MACE-MPA-0 (machine-learned potential) predicts that AuScO2 (space group R-3m) has an elastic Debye temperature of 297.6 K. DFT (LDA) predicts that CaAs₂N₄ (space group No. 9) (remark: doubtful: it includes the strain energy of another functional's geometry) has an energy of formation of -0.2 eV per atom. DFT-HSE06 gives InAl₃As₂Sb₂ (space group No. 8) a volume of 27 Å³ per atom. DFT-r2SCAN predicts that La₄O (space group No. 221) has an energy of formation of -1.2 eV per atom. GW (G₀W₀@HSE06) predicts that CrVO4-type aluminum phosphate has a computed smallest direct gap of 8.960 eV. HSE06+D3 gives Cu2TeBr6 (space group R-3) (+2.4% uniaxial strain along [1-100]) a computed band gap of 2.4 eV. DFT-HSE06 predicts that Na₂Te₅ (space group No. 12) has a computed smallest direct gap of 0.662 eV. MACE-MPA-0 (machine-learned potential) predicts that TaTi3C2 (space group P-3m1) has a bulk modulus of 166 GPa. PET-OMAD-S (machine-learned potential) gives Ga₂AlP₂As (space group No. 44) a bulk modulus of 74 GPa. PET-OMAD-S (machine-learned potential) predicts that Mg₃Zn₂O₅ (space group No. 166) (-0.8% biaxial strain parallel to (0001)) has a mean lattice thermal conductivity at 300 K of 9.663 W/(m K), a lattice thermal conductivity across the c axis at 300 K of 11.20 W/(m K), a lattice thermal conductivity along the c axis at 300 K of 6.586 W/(m K) and a mean lattice thermal conductivity at 300 K with a single isotope of each element of 9.929 W/(m K). MS2 gives AuMgCuZn (space group F-43m) (on the lattice of AuAgCuZn) a density of states within about 0.2 eV of the Fermi level of 0.256 states/eV per atom and a mean Fermi velocity of 12.78 10⁵ m/s. r2SCAN+D3(BJ) predicts that InSnSb (space group No. 186) has an energy of formation of 0.0 eV per atom. PET-OMat-S (machine-learned potential) predicts that MoPdGeSi (space group No. 31) (remark: doubtful: it relaxed to a cell whose proportions differ from the given one's by over 8%) has a volume of 16 Å³ per atom. DFT-PBEsol gives Cs₂PbMnBr₆ (space group No. 164) a mean electron mass of 1.53 electron masses. r2SCAN+SOC gives AuPd₂Al₄ (space group No. 65) a volume of 16 Å³ per atom. DFT-PBEsol gives CsCdSb (space group No. 194) a volume of 39 Å³ per atom.